Relaxed structures from a DFT study of W substituting for Al at the Σ5 (210)[001] symmetric tilt grain boundary in CsCl-type RuAl

They can include metastable forms and reference structures, such as a clean host or a free molecule. Learned potentials proposed many of the starting structures, and made any amorphous part.

A periodic cell (Al101Ru102W), relaxed in r2SCAN with the first 36 atoms held:
204
Lattice="8.9491 0 0 0 13.3405 0 0 0 23.1187" pbc="T T T"
Al 1.492 8.792 0.239
Al 4.475 8.792 0.239
Al 7.458 8.792 0.239
Ru 0 10.866 0.193
Ru 2.983 10.866 0.193
Ru 5.966 10.866 0.193
Al 1.492 2.019 0.323
Al 4.475 2.019 0.323
Al 7.458 2.019 0.323
Ru 0 4.009 0.529
Ru 2.983 4.009 0.529
Ru 5.966 4.009 0.529
Al 1.492 5.805 1.626
Al 4.475 5.805 1.626
Al 7.458 5.805 1.626
Al 1.492 12.457 1.63
Al 4.475 12.457 1.63
Al 7.458 12.457 1.63
Ru 0 7.885 1.984
Ru 2.983 7.885 1.984
Ru 5.966 7.885 1.984
Al 1.492 3.628 21.249
Al 4.475 3.628 21.249
Al 7.458 3.628 21.249
Ru 0 8.159 21.508
Ru 2.983 8.159 21.508
Ru 5.966 8.159 21.508
Ru 0 1.497 21.608
Ru 2.983 1.497 21.608
Ru 5.966 1.497 21.608
Al 1.492 12.789 22.153
Al 4.475 12.789 22.153
Al 7.458 12.789 22.153
Ru 1.492 6.187 22.344
Ru 4.475 6.187 22.344
Ru 7.458 6.187 22.344
Ru 0 1.166 2.053
Ru 2.983 1.166 2.053
Ru 5.966 1.166 2.053
Al 1.492 3.217 2.714
Al 4.475 3.217 2.716
Al 7.458 3.217 2.716
Al 1.492 9.858 2.742
Al 4.474 9.858 2.739
Al 7.459 9.858 2.739
Ru 0.001 5.164 3.464
Ru 2.983 5.164 3.464
Ru 5.966 5.164 3.463
Ru 0.001 11.795 3.458
Ru 2.983 11.796 3.458
Ru 5.966 11.796 3.451
Al 1.492 0.484 4.1
Al 4.475 0.486 4.1
Al 7.457 0.486 4.099
Al 1.492 7.2 4.057
Al 4.471 7.198 4.058
Al 7.462 7.199 4.058
Ru 0.002 2.482 4.706
Ru 2.982 2.482 4.705
Ru 5.966 2.484 4.706
Ru 0 9.168 4.729
Ru 2.984 9.168 4.729
Ru 5.966 9.16 4.718
Al 1.492 4.453 5.448
Al 4.473 4.451 5.445
Al 7.46 4.451 5.445
Al 1.492 11.108 5.51
Al 4.496 11.115 5.494
Al 7.437 11.114 5.493
Ru 5.966 6.497 6.046
Ru 0.002 6.503 6.057
Ru 2.981 6.503 6.057
Ru 0.001 13.115 6.085
Ru 2.983 13.115 6.085
Ru 5.966 13.131 6.085
Al 1.492 1.803 6.702
Al 4.467 1.803 6.698
Al 7.466 1.803 6.698
Al 1.491 8.492 6.701
Al 4.478 8.489 6.691
Al 7.455 8.489 6.691
Ru 0.002 3.779 7.436
Ru 2.981 3.778 7.436
Ru 5.966 3.77 7.429
Ru 2.987 10.399 7.546
Ru 8.944 10.399 7.546
Ru 5.966 10.387 7.557
Al 1.492 5.792 7.963
Al 4.49 5.775 7.954
Al 7.442 5.776 7.953
Al 4.475 12.475 8.044
Al 7.457 12.475 8.044
Al 1.492 12.467 8.052
Ru 0 1.148 8.738
Ru 2.983 1.149 8.738
Ru 5.966 1.164 8.725
Ru 3.007 7.757 8.785
Ru 5.966 7.775 8.791
Ru 8.925 7.756 8.784
Al 1.491 3.08 9.46
Al 4.467 3.084 9.459
Al 7.466 3.083 9.459
W 1.491 9.651 9.598
Al 4.473 9.7 9.705
Al 7.459 9.699 9.705
Ru 5.967 5.169 9.948
Ru 0.006 5.192 9.951
Ru 2.978 5.192 9.952
Ru 5.967 11.836 10.048
Ru -0.001 11.828 10.068
Ru 2.984 11.828 10.068
Al 1.492 0.548 10.605
Al 4.492 0.565 10.603
Al 7.44 0.565 10.603
Ru 1.491 7.208 10.788
Ru 4.492 7.15 10.778
Ru 7.439 7.151 10.779
Ru 0 2.469 11.755
Ru 2.983 2.47 11.755
Ru 5.966 2.485 11.761
Al 1.492 4.543 11.798
Al 4.469 4.55 11.798
Al 7.464 4.55 11.798
Al 1.492 11.34 11.905
Al 4.494 11.345 11.902
Al 7.439 11.345 11.902
Ru 5.966 9.35 12.111
Ru 0 9.366 12.076
Ru 2.983 9.366 12.074
Al 1.491 0.887 13.199
Al 4.476 0.891 13.199
Al 7.456 0.891 13.199
Al 4.466 7.547 13.18
Al 7.467 7.547 13.181
Al 1.492 7.55 13.19
Ru 0.004 5.461 13.541
Ru 2.98 5.461 13.541
Ru 5.967 5.468 13.534
Ru 2.987 12.183 13.624
Ru 5.966 12.183 13.641
Ru 8.945 12.183 13.624
Al 1.492 3.484 14.3
Al 4.478 3.488 14.296
Al 7.455 3.488 14.296
Al 1.492 10.126 14.282
Al 4.473 10.128 14.287
Al 7.459 10.128 14.288
Ru -0.001 1.55 15.031
Ru 2.983 1.55 15.031
Ru 5.966 1.551 15.031
Ru 0 8.178 15.028
Ru 2.984 8.178 15.028
Ru 5.966 8.179 15.022
Al 1.492 6.144 15.618
Al 4.477 6.145 15.614
Al 7.456 6.145 15.614
Al 1.492 12.853 15.664
Al 4.472 12.856 15.669
Al 7.46 12.855 15.669
Ru 0 4.178 16.281
Ru 2.985 4.178 16.281
Ru 5.967 4.178 16.282
Ru 0.001 10.855 16.273
Ru 2.983 10.855 16.273
Ru 5.966 10.856 16.275
Al 1.492 8.884 17.012
Al 4.477 8.883 17.011
Al 7.456 8.883 17.011
Al 1.492 2.238 17.086
Al 4.474 2.236 17.086
Al 7.458 2.236 17.087
Ru 0.001 0.213 17.645
Ru 2.982 0.213 17.645
Ru 5.966 0.212 17.645
Ru -0.001 6.838 17.613
Ru 2.985 6.837 17.613
Ru 5.967 6.837 17.612
Al 1.492 4.849 18.261
Al 4.475 4.849 18.262
Al 7.458 4.848 18.262
Al 1.492 11.525 18.263
Al 4.474 11.525 18.264
Al 7.459 11.525 18.264
Ru 0 9.546 19
Ru 2.984 9.546 19.001
Ru 5.967 9.546 19.001
Ru 0.001 2.946 19.114
Ru 2.984 2.946 19.114
Ru 5.967 2.946 19.114
Al 1.492 7.52 19.526
Al 4.475 7.52 19.527
Al 7.458 7.521 19.527
Al 1.492 0.863 19.601
Al 4.475 0.862 19.601
Al 7.458 0.862 19.601
Ru 0.001 12.174 20.287
Ru 2.983 12.174 20.287
Ru 5.967 12.174 20.287
Ru 0.001 5.554 20.364
Ru 2.983 5.554 20.364
Ru 5.966 5.554 20.364
Al 1.492 10.257 21.023
Al 4.475 10.257 21.023
Al 7.458 10.257 21.023

A periodic cell (Al101Ru102W), relaxed in r2SCAN with the first 36 atoms held:
204
Lattice="8.9491 0 0 0 13.3405 0 0 0 23.1187" pbc="T T T"
Al 1.492 8.792 0.239
Al 4.475 8.792 0.239
Al 7.458 8.792 0.239
Ru 0 10.866 0.193
Ru 2.983 10.866 0.193
Ru 5.966 10.866 0.193
Al 1.492 2.019 0.323
Al 4.475 2.019 0.323
Al 7.458 2.019 0.323
Ru 0 4.009 0.529
Ru 2.983 4.009 0.529
Ru 5.966 4.009 0.529
Al 1.492 5.805 1.626
Al 4.475 5.805 1.626
Al 7.458 5.805 1.626
Al 1.492 12.457 1.63
Al 4.475 12.457 1.63
Al 7.458 12.457 1.63
Ru 0 7.885 1.984
Ru 2.983 7.885 1.984
Ru 5.966 7.885 1.984
Al 1.492 3.628 21.249
Al 4.475 3.628 21.249
Al 7.458 3.628 21.249
Ru 0 8.159 21.508
Ru 2.983 8.159 21.508
Ru 5.966 8.159 21.508
Ru 0 1.497 21.608
Ru 2.983 1.497 21.608
Ru 5.966 1.497 21.608
Al 1.492 12.789 22.153
Al 4.475 12.789 22.153
Al 7.458 12.789 22.153
Ru 1.492 6.187 22.344
Ru 4.475 6.187 22.344
Ru 7.458 6.187 22.344
Ru 0 1.167 2.048
Ru 2.984 1.167 2.048
Ru 5.966 1.168 2.04
Al 1.492 3.214 2.72
Al 4.474 3.217 2.716
Al 7.458 3.217 2.715
Al 1.492 9.857 2.744
Al 4.472 9.86 2.74
Al 7.461 9.86 2.74
Ru 0.001 5.162 3.465
Ru 2.983 5.162 3.465
Ru 5.967 5.163 3.465
Ru 2.986 11.805 3.465
Ru 5.966 11.795 3.452
Ru 8.947 11.805 3.465
Al 1.492 0.496 4.079
Al 4.497 0.501 4.072
Al 7.436 0.501 4.071
Al 1.492 7.199 4.06
Al 4.474 7.193 4.056
Al 7.458 7.194 4.056
Ru 2.986 2.473 4.712
Ru 5.967 2.49 4.709
Ru 8.947 2.473 4.712
Ru 2.991 9.162 4.729
Ru 5.966 9.157 4.716
Ru 8.943 9.162 4.729
Al 4.47 4.449 5.451
Al 7.463 4.449 5.451
Al 1.492 4.452 5.452
Al 1.492 11.084 5.465
Al 4.496 11.101 5.502
Al 7.438 11.101 5.502
Ru 5.966 6.485 6.048
Ru 2.983 6.497 6.052
Ru 8.948 6.497 6.052
Ru 2.987 13.123 6.074
Ru 5.967 13.131 6.081
Ru 8.947 13.123 6.075
Al 1.492 1.832 6.699
Al 4.484 1.821 6.704
Al 7.449 1.822 6.704
Al 1.492 8.476 6.694
Al 4.495 8.462 6.693
Al 7.437 8.462 6.693
Ru 2.986 3.789 7.446
Ru 5.966 3.799 7.442
Ru 8.947 3.789 7.447
Ru 2.986 10.4 7.525
Ru 5.966 10.393 7.547
Ru 8.946 10.4 7.524
Al 1.492 5.821 7.969
Al 4.475 5.823 7.972
Al 7.458 5.823 7.972
W 1.492 12.443 8.016
Al 4.491 12.476 8.052
Al 7.442 12.476 8.053
Ru 0 1.16 8.732
Ru 2.984 1.16 8.732
Ru 5.966 1.167 8.736
Ru 0.004 7.801 8.807
Ru 2.979 7.801 8.807
Ru 5.966 7.792 8.82
Al 1.492 3.086 9.462
Al 4.491 3.098 9.469
Al 7.442 3.098 9.47
Al 1.491 9.722 9.69
Al 4.475 9.717 9.693
Al 7.458 9.717 9.693
Ru 0.003 5.181 9.951
Ru 2.982 5.181 9.951
Ru 5.966 5.191 9.959
Ru 2.989 11.841 10.082
Ru 5.966 11.834 10.063
Ru 8.943 11.841 10.083
Al 1.492 0.556 10.617
Al 4.486 0.552 10.608
Al 7.448 0.552 10.608
Ru 1.491 7.149 10.795
Ru 4.457 7.154 10.79
Ru 7.474 7.154 10.79
Ru 2.985 2.468 11.739
Ru 8.947 2.468 11.739
Ru 5.966 2.482 11.763
Al 1.492 4.543 11.804
Al 4.47 4.552 11.805
Al 7.462 4.552 11.805
Al 1.492 11.323 11.91
Al 4.497 11.322 11.914
Al 7.435 11.322 11.914
Ru 2.987 9.34 12.084
Ru 5.966 9.325 12.099
Ru 8.945 9.34 12.085
Al 1.491 0.887 13.201
Al 4.477 0.887 13.199
Al 7.455 0.886 13.199
Al 1.492 7.545 13.191
Al 4.473 7.536 13.192
Al 7.46 7.536 13.192
Ru 0.003 5.46 13.548
Ru 2.981 5.46 13.549
Ru 5.966 5.457 13.548
Ru 2.988 12.178 13.621
Ru 5.966 12.174 13.645
Ru 8.944 12.178 13.62
Al 1.492 3.484 14.308
Al 4.476 3.483 14.303
Al 7.457 3.483 14.303
Al 1.492 10.125 14.287
Al 4.471 10.119 14.289
Al 7.462 10.119 14.289
Ru 0 1.546 15.03
Ru 2.983 1.546 15.03
Ru 5.966 1.545 15.032
Ru 0.001 8.176 15.03
Ru 2.983 8.176 15.03
Ru 5.966 8.174 15.03
Al 1.492 6.14 15.623
Al 4.475 6.14 15.622
Al 7.458 6.14 15.622
Al 1.491 12.847 15.661
Al 4.472 12.851 15.67
Al 7.46 12.851 15.67
Ru 0 4.173 16.288
Ru 2.985 4.173 16.288
Ru 5.967 4.173 16.288
Ru 0.001 10.852 16.275
Ru 2.983 10.852 16.275
Ru 5.966 10.851 16.276
Al 1.492 8.881 17.016
Al 4.475 8.881 17.015
Al 7.458 8.881 17.015
Al 1.492 2.233 17.087
Al 4.475 2.231 17.088
Al 7.458 2.231 17.088
Ru 0.001 0.208 17.645
Ru 2.981 0.208 17.645
Ru 5.966 0.208 17.646
Ru 0 6.834 17.615
Ru 2.984 6.834 17.615
Ru 5.967 6.834 17.616
Al 1.492 4.846 18.265
Al 4.475 4.846 18.266
Al 7.458 4.845 18.266
Al 1.492 11.522 18.265
Al 4.475 11.522 18.265
Al 7.458 11.522 18.265
Ru 0 9.544 19.003
Ru 2.984 9.544 19.003
Ru 5.967 9.544 19.003
Ru 0.001 2.943 19.115
Ru 2.984 2.943 19.116
Ru 5.967 2.942 19.115
Al 1.492 7.518 19.528
Al 4.475 7.518 19.528
Al 7.458 7.518 19.528
Al 1.492 0.86 19.601
Al 4.474 0.86 19.601
Al 7.458 0.86 19.601
Ru 0.001 12.173 20.288
Ru 2.983 12.173 20.288
Ru 5.966 12.173 20.288
Ru 0.001 5.553 20.365
Ru 2.983 5.553 20.365
Ru 5.966 5.553 20.365
Al 1.492 10.257 21.024
Al 4.475 10.257 21.024
Al 7.458 10.257 21.024

A periodic cell (Al101Ru102W), relaxed in r2SCAN with the first 36 atoms held:
204
Lattice="8.9491 0 0 0 13.3405 0 0 0 23.1187" pbc="T T T"
Al 1.492 8.792 0.239
Al 4.475 8.792 0.239
Al 7.458 8.792 0.239
Ru 0 10.866 0.193
Ru 2.983 10.866 0.193
Ru 5.966 10.866 0.193
Al 1.492 2.019 0.323
Al 4.475 2.019 0.323
Al 7.458 2.019 0.323
Ru 0 4.009 0.529
Ru 2.983 4.009 0.529
Ru 5.966 4.009 0.529
Al 1.492 5.805 1.626
Al 4.475 5.805 1.626
Al 7.458 5.805 1.626
Al 1.492 12.457 1.63
Al 4.475 12.457 1.63
Al 7.458 12.457 1.63
Ru 0 7.885 1.984
Ru 2.983 7.885 1.984
Ru 5.966 7.885 1.984
Al 1.492 3.628 21.249
Al 4.475 3.628 21.249
Al 7.458 3.628 21.249
Ru 0 8.159 21.508
Ru 2.983 8.159 21.508
Ru 5.966 8.159 21.508
Ru 0 1.497 21.608
Ru 2.983 1.497 21.608
Ru 5.966 1.497 21.608
Al 1.492 12.789 22.153
Al 4.475 12.789 22.153
Al 7.458 12.789 22.153
Ru 1.492 6.187 22.344
Ru 4.475 6.187 22.344
Ru 7.458 6.187 22.344
Ru 5.966 1.165 2.049
Ru 0.001 1.167 2.053
Ru 2.983 1.167 2.053
Al 1.492 3.217 2.719
Al 4.471 3.218 2.716
Al 7.463 3.218 2.716
Al 1.492 9.855 2.749
Al 4.473 9.86 2.742
Al 7.46 9.86 2.742
Ru 2.988 5.178 3.471
Ru 5.967 5.164 3.457
Ru 8.945 5.178 3.471
Ru 0.001 11.791 3.46
Ru 2.983 11.791 3.46
Ru 5.966 11.793 3.461
Al 1.492 7.208 4.039
Al 4.501 7.213 4.034
Al 7.432 7.213 4.033
Al 1.492 0.49 4.097
Al 4.474 0.482 4.093
Al 7.459 0.482 4.093
Ru 2.992 2.481 4.717
Ru 5.967 2.474 4.699
Ru 8.941 2.481 4.717
Ru 0 9.151 4.734
Ru 2.984 9.151 4.735
Ru 5.966 9.172 4.728
Al 1.492 4.419 5.394
Al 4.498 4.446 5.437
Al 7.435 4.446 5.437
Al 1.492 11.103 5.521
Al 4.468 11.098 5.521
Al 7.465 11.097 5.521
Ru 2.988 6.498 6.046
Ru 8.945 6.498 6.046
Ru 5.966 6.504 6.057
Ru 0 13.119 6.078
Ru 2.984 13.119 6.077
Ru 5.967 13.105 6.073
Al 1.492 1.786 6.693
Al 4.501 1.776 6.691
Al 7.433 1.776 6.692
Al 1.492 8.512 6.715
Al 4.486 8.5 6.712
Al 7.446 8.5 6.712
Ru 2.986 3.781 7.422
Ru 5.966 3.784 7.44
Ru 8.947 3.782 7.422
Ru 2.986 10.392 7.561
Ru 5.966 10.398 7.56
Ru 8.946 10.392 7.562
W 1.492 5.77 7.91
Al 4.495 5.81 7.98
Al 7.438 5.81 7.98
Al 1.492 12.479 8.042
Al 4.473 12.479 8.042
Al 7.46 12.48 8.043
Ru 0.001 1.173 8.724
Ru 2.983 1.173 8.724
Ru 5.967 1.158 8.733
Ru 0.002 7.767 8.812
Ru 2.981 7.767 8.812
Ru 5.966 7.784 8.82
Al 1.492 3.079 9.478
Al 4.48 3.076 9.47
Al 7.452 3.076 9.469
Al 1.492 9.706 9.693
Al 4.48 9.711 9.7
Al 7.453 9.712 9.701
Ru 2.993 5.167 9.972
Ru 5.967 5.171 9.967
Ru 8.94 5.167 9.971
Ru 0.001 11.835 10.053
Ru 2.983 11.835 10.053
Ru 5.966 11.837 10.054
Al 1.492 0.54 10.592
Al 4.468 0.54 10.594
Al 7.464 0.54 10.594
Ru 4.499 7.15 10.81
Ru 7.433 7.149 10.81
Ru 1.49 7.15 10.82
Ru 2.984 2.466 11.747
Ru 5.966 2.454 11.741
Ru 8.947 2.466 11.747
Al 1.492 4.535 11.819
Al 4.487 4.528 11.824
Al 7.446 4.528 11.824
Al 1.492 11.32 11.889
Al 4.474 11.328 11.89
Al 7.458 11.328 11.89
Ru 2.985 9.33 12.092
Ru 5.966 9.341 12.102
Ru 8.946 9.331 12.093
Al 1.491 0.885 13.192
Al 4.474 0.883 13.194
Al 7.457 0.883 13.194
Al 1.492 7.544 13.207
Al 4.477 7.544 13.202
Al 7.455 7.544 13.202
Ru 2.985 5.461 13.549
Ru 8.948 5.461 13.549
Ru 5.966 5.463 13.557
Ru 0.001 12.175 13.617
Ru 2.982 12.175 13.617
Ru 5.966 12.176 13.619
Al 1.492 3.483 14.314
Al 4.473 3.483 14.32
Al 7.46 3.483 14.319
Al 1.492 10.125 14.281
Al 4.475 10.127 14.281
Al 7.458 10.127 14.281
Ru 0 1.543 15.028
Ru 2.982 1.543 15.027
Ru 5.966 1.544 15.029
Ru 2.984 8.179 15.038
Ru 5.966 8.18 15.04
Ru 8.948 8.179 15.038
Al 1.492 6.141 15.624
Al 4.474 6.141 15.627
Al 7.459 6.141 15.626
Al 1.491 12.848 15.66
Al 4.474 12.848 15.66
Al 7.458 12.848 15.66
Ru 0.001 4.175 16.292
Ru 2.983 4.175 16.293
Ru 5.967 4.174 16.293
Ru 0 10.852 16.272
Ru 2.983 10.852 16.272
Ru 5.966 10.852 16.273
Al 1.492 8.884 17.018
Al 4.474 8.884 17.02
Al 7.458 8.884 17.02
Al 1.492 2.231 17.085
Al 4.474 2.232 17.086
Al 7.458 2.232 17.086
Ru 0 0.208 17.642
Ru 2.983 0.208 17.641
Ru 5.966 0.208 17.641
Ru 0.001 6.835 17.618
Ru 2.983 6.835 17.618
Ru 5.967 6.835 17.619
Al 1.492 4.846 18.27
Al 4.475 4.846 18.269
Al 7.459 4.846 18.269
Al 1.492 11.524 18.263
Al 4.475 11.524 18.263
Al 7.458 11.524 18.263
Ru 0.001 9.546 19.004
Ru 2.983 9.546 19.004
Ru 5.966 9.546 19.005
Ru 0.001 2.941 19.115
Ru 2.983 2.941 19.115
Ru 5.967 2.941 19.116
Al 1.492 7.52 19.53
Al 4.475 7.519 19.529
Al 7.458 7.52 19.529
Al 1.492 0.859 19.599
Al 4.475 0.859 19.599
Al 7.458 0.859 19.599
Ru 0 12.174 20.287
Ru 2.983 12.174 20.287
Ru 5.966 12.173 20.287
Ru 0 5.553 20.366
Ru 2.984 5.553 20.366
Ru 5.967 5.553 20.366
Al 1.492 10.258 21.025
Al 4.475 10.258 21.025
Al 7.458 10.258 21.025

A periodic cell (Al101Ru102W), relaxed in r2SCAN with the first 36 atoms held:
204
Lattice="8.9491 0 0 0 13.3405 0 0 0 23.1187" pbc="T T T"
Al 1.492 8.792 0.239
Al 4.475 8.792 0.239
Al 7.458 8.792 0.239
Ru 0 10.866 0.193
Ru 2.983 10.866 0.193
Ru 5.966 10.866 0.193
Al 1.492 2.019 0.323
Al 4.475 2.019 0.323
Al 7.458 2.019 0.323
Ru 0 4.009 0.529
Ru 2.983 4.009 0.529
Ru 5.966 4.009 0.529
Al 1.492 5.805 1.626
Al 4.475 5.805 1.626
Al 7.458 5.805 1.626
Al 1.492 12.457 1.63
Al 4.475 12.457 1.63
Al 7.458 12.457 1.63
Ru 0 7.885 1.984
Ru 2.983 7.885 1.984
Ru 5.966 7.885 1.984
Al 1.492 3.628 21.249
Al 4.475 3.628 21.249
Al 7.458 3.628 21.249
Ru 0 8.159 21.508
Ru 2.983 8.159 21.508
Ru 5.966 8.159 21.508
Ru 0 1.497 21.608
Ru 2.983 1.497 21.608
Ru 5.966 1.497 21.608
Al 1.492 12.789 22.153
Al 4.475 12.789 22.153
Al 7.458 12.789 22.153
Ru 1.492 6.187 22.344
Ru 4.475 6.187 22.344
Ru 7.458 6.187 22.344
Ru 5.966 1.164 2.05
Ru 0 1.166 2.052
Ru 2.983 1.166 2.053
Al 1.492 3.214 2.721
Al 4.473 3.215 2.715
Al 7.46 3.215 2.715
Al 1.492 9.86 2.733
Al 4.474 9.86 2.737
Al 7.459 9.86 2.737
Ru 5.966 5.167 3.449
Ru 0 5.166 3.459
Ru 2.984 5.166 3.459
Ru 0.001 11.796 3.462
Ru 2.983 11.796 3.462
Ru 5.966 11.796 3.459
Al 1.492 0.489 4.097
Al 4.47 0.488 4.097
Al 7.462 0.488 4.096
Al 1.492 7.194 4.063
Al 4.476 7.197 4.061
Al 7.457 7.197 4.061
Ru 2.987 2.489 4.716
Ru 5.966 2.477 4.701
Ru 8.946 2.489 4.716
Ru 0.004 9.163 4.718
Ru 2.98 9.163 4.718
Ru 5.966 9.165 4.719
Al 1.492 4.458 5.429
Al 4.5 4.463 5.419
Al 7.433 4.463 5.419
Al 1.492 11.107 5.518
Al 4.473 11.101 5.513
Al 7.46 11.101 5.513
Ru 2.983 6.485 6.056
Ru 5.966 6.503 6.055
Ru 8.948 6.484 6.056
Ru 2.985 13.129 6.092
Ru 5.966 13.121 6.075
Ru 8.948 13.13 6.091
Al 1.492 1.798 6.678
Al 4.489 1.805 6.696
Al 7.444 1.805 6.695
Al 1.491 8.479 6.701
Al 4.464 8.478 6.689
Al 7.468 8.478 6.689
Ru 2.987 3.783 7.424
Ru 5.966 3.789 7.435
Ru 8.944 3.783 7.424
Ru -0.001 10.382 7.544
Ru 2.984 10.382 7.543
Ru 5.966 10.366 7.539
Al 1.491 5.822 7.97
Al 4.477 5.814 7.968
Al 7.455 5.814 7.968
Al 1.492 12.444 8.035
Al 4.497 12.433 8.031
Al 7.436 12.434 8.031
Ru 2.986 1.14 8.737
Ru 8.947 1.139 8.738
Ru 5.966 1.152 8.73
Ru 2.985 7.78 8.814
Ru 5.965 7.784 8.79
Ru 8.946 7.78 8.815
W 1.491 3.078 9.373
Al 4.488 3.081 9.464
Al 7.445 3.081 9.464
Al 1.492 9.711 9.676
Al 4.474 9.707 9.681
Al 7.458 9.706 9.682
Ru 2.99 5.192 9.957
Ru 5.966 5.179 9.952
Ru 8.944 5.192 9.958
Ru 2.987 11.835 10.048
Ru 8.945 11.835 10.047
Ru 5.966 11.82 10.054
Al 1.492 0.495 10.628
Al 4.497 0.524 10.609
Al 7.436 0.524 10.609
Ru 1.492 7.166 10.799
Ru 4.52 7.169 10.795
Ru 7.41 7.168 10.795
Ru 0.005 2.464 11.702
Ru 2.977 2.463 11.701
Ru 5.966 2.462 11.748
Al 4.478 4.544 11.81
Al 7.455 4.544 11.81
Al 1.492 4.557 11.817
Al 1.491 11.302 11.883
Al 4.472 11.312 11.887
Al 7.461 11.313 11.887
Ru 2.986 9.32 12.094
Ru 5.966 9.327 12.104
Ru 8.945 9.321 12.094
Al 1.491 0.903 13.201
Al 4.471 0.886 13.199
Al 7.46 0.885 13.199
Al 1.492 7.534 13.199
Al 4.474 7.536 13.201
Al 7.459 7.535 13.201
Ru 5.966 5.464 13.549
Ru -0.001 5.456 13.557
Ru 2.984 5.456 13.557
Ru 0.004 12.178 13.607
Ru 2.979 12.178 13.606
Ru 5.966 12.176 13.607
Al 1.492 3.488 14.324
Al 4.48 3.489 14.32
Al 7.453 3.489 14.32
Al 1.491 10.125 14.28
Al 4.474 10.128 14.283
Al 7.458 10.128 14.283
Ru 2.984 1.548 15.033
Ru 5.966 1.545 15.028
Ru 8.947 1.548 15.033
Ru 0 8.179 15.034
Ru 2.983 8.179 15.034
Ru 5.966 8.18 15.035
Al 1.492 6.143 15.628
Al 4.475 6.144 15.628
Al 7.458 6.144 15.628
Al 1.491 12.848 15.655
Al 4.475 12.846 15.654
Al 7.457 12.846 15.655
Ru -0.001 4.174 16.295
Ru 2.985 4.175 16.295
Ru 5.966 4.177 16.295
Ru 0 10.855 16.269
Ru 2.983 10.855 16.269
Ru 5.966 10.854 16.27
Al 1.492 8.885 17.015
Al 4.474 8.885 17.016
Al 7.458 8.885 17.016
Al 1.492 2.234 17.091
Al 4.477 2.233 17.09
Al 7.455 2.233 17.09
Ru -0.001 0.208 17.64
Ru 2.983 0.208 17.64
Ru 5.966 0.207 17.64
Ru 0.001 6.838 17.618
Ru 2.983 6.838 17.617
Ru 5.967 6.837 17.618
Al 1.492 4.848 18.27
Al 4.475 4.848 18.271
Al 7.459 4.848 18.271
Al 1.492 11.524 18.261
Al 4.475 11.524 18.262
Al 7.458 11.524 18.262
Ru 0.001 9.547 19.002
Ru 2.983 9.547 19.002
Ru 5.966 9.547 19.002
Ru 0 2.942 19.117
Ru 2.984 2.942 19.117
Ru 5.967 2.943 19.118
Al 1.492 7.521 19.529
Al 4.474 7.521 19.529
Al 7.458 7.521 19.529
Al 1.492 0.859 19.598
Al 4.475 0.859 19.598
Al 7.458 0.859 19.599
Ru 0 12.174 20.286
Ru 2.983 12.174 20.286
Ru 5.966 12.174 20.286
Ru 0 5.554 20.366
Ru 2.983 5.554 20.366
Ru 5.966 5.554 20.366
Al 1.492 10.257 21.023
Al 4.474 10.257 21.024
Al 7.458 10.257 21.024
